Computed values

r²SCAN gives the point defect Pᵢ in hexagonal Ru [P6₃/mmc] (under 1 bar of P2, if no compound forms) (remark: not checked against measurements; the small cell strains the interstitial, raising its energy) a log10 of the solubility in P atoms per host atom (100 °C) of -38.2, a log10 of the solubility in P atoms per host atom (400 °C) of -23.5 and a log10 of the solubility in P atoms per host atom (800 °C) of -16.6.